First-principles data

HSE06 on r²SCAN geometries predicts that a Ga atom (neighbours O at 1.82, 1.84, 1.85 and 1.91 Å; nearest metal Ga at 2.89 Å; 3.97 Å from the defect) at an O vacancy holding one H (charge 0; as H on metal; the missing O was bonded to 3 Ga; nearest metals Ga at 1.8 Å, Ga at 2.3 Å, Ga at 2.8 Å, Ga at 3.1 Å and Ga at 3.6 Å) in amorphous Ga2O3 (remark: not checked against measurements; a learned potential made the glass; this method's Ga and In couplings were 30 to 70% too small in two measured radicals; the isotropic part lacks core polarization; this form is never the stable one in HSE06) has an a_iso for ⁶⁹Ga of 227 MHz, a gallium-69 principal hyperfine value of least magnitude of 219 MHz, a ⁶⁹Ga hyperfine principal value (intermediate in magnitude) of 219 MHz and a ⁶⁹Ga hyperfine tensor eigenvalue of greatest magnitude of 243 MHz.
DFT-r2SCAN predicts that a Ga atom (neighbours O at 1.81, 1.87, 1.90 and 1.97 Å; H at 1.78 Å; nearest metal Ga at 2.66 Å; 1.78 Å from the defect) at an O vacancy holding one H (charge 0; as H on metal; the missing O was bonded to 3 Ga; nearest metals Ga at 1.6 Å, Ga at 1.7 Å, Ga at 2.3 Å, Ga at 3.3 Å and Ga at 3.4 Å) in amorphous Ga-Zn oxide (Ga:Zn = 5:1) (remark: not checked against measurements; a learned potential made the glass; this method's Ga and In couplings were 30 to 70% too small in two measured radicals; the isotropic part lacks core polarization; this form is never the stable one in HSE06) has an a_iso for ⁶⁹Ga of 274 MHz, a gallium-69 principal hyperfine value of least magnitude of 248 MHz, a ⁶⁹Ga hyperfine principal value (intermediate in magnitude) of 252 MHz and a ⁶⁹Ga hyperfine tensor eigenvalue of greatest magnitude of 322 MHz.
DFT-r2SCAN predicts that a Ga atom (neighbours O at 1.87, 1.89 and 1.94 Å; nearest metal Ga at 3.00 Å; 1.69 Å from the defect) with the most spin in its sphere at an O vacancy with one H 2.1 Å away (charge 0; as H on metal; the missing O was bonded to 3 Ga; the metals nearest to the vacant site are Ga at 1.7 Å, Ga at 2.2 Å, Ga at 2.4 Å, Ga at 3.2 Å and Ga at 3.4 Å) in amorphous InGaO_x (In/Ga = 1/5) (remark: not checked against measurements; a learned potential made the glass; this method's Ga and In couplings were 30 to 70% too small in two measured radicals; the isotropic part lacks core polarization; this form is never the stable one in HSE06) has an a_iso for ⁶⁹Ga of 3895 MHz, a gallium-69 principal hyperfine value of least magnitude of 3814 MHz, a ⁶⁹Ga hyperfine principal value (intermediate in magnitude) of 3815 MHz and a ⁶⁹Ga hyperfine tensor eigenvalue of greatest magnitude of 4057 MHz.